Computed values

[DFT (r2SCAN)] TiMoSi4 [#12]: electric field gradient V_zz at Ti = 2.23 ×10²¹ V/m², asymmetry parameter η of the Ti EFG tensor = 0.35, modulus of the titanium nuclear quadrupole coupling e²Qq/h = 13.3 MHz, highest pure quadrupole resonance frequency of titanium = 2.82 MHz, electric field gradient V_zz at Mo = -2.63 ×10²¹ V/m², asymmetry parameter η of the Mo EFG tensor = 0.82
[DFT (r2SCAN)] Li3MnPu2Se6 [#12]: formation energy per atom = -1.5 eV atom⁻¹
[r²SCAN with spin–orbit coupling] RbInS2 [#15]: r2SCAN gap with SOC = 2.72 eV
[DFT (r2SCAN)] Rh2AuZn3 [#123]: total DOS at the Fermi energy calculated with SOC = 0.25 per eV per atom
[DFT (r2SCAN)] La4InSnN [#63]: electronic DOS at the Fermi energy = 0.47 per eV per atom
[r²SCAN+rVV10] Rb3Tl2US6 [#12]: Rb 4p electron count per atom (filled states) = 6.0, occupied Rb 4p band center relative to the Fermi level = -10.71 eV, Tl 6s electron count per atom (filled states) = 1.7, occupied Tl 6s band center relative to the Fermi level = -4.07 eV, Tl 6p electron count per atom (filled states) = 1.1, U 6d electron count per atom (filled states) = 2.9
[DFT (r2SCAN)] AuAsF6 [#15]: average net Bader charge per Au atom = 0.75 e, average net Bader charge per As atom = 3.24 e, average net Bader charge per F atom = -0.67 e
[r²SCAN+rVV10] C7H11Cl4N2Sb [#15]: elastic tensor component C11 = 24.8 GPa, elastic tensor component C12 = 13.2 GPa, elastic tensor component C13 = 6.4 GPa, elastic tensor component C22 = 40.1 GPa, elastic tensor component C23 = 7.8 GPa, elastic tensor component C33 = 22.0 GPa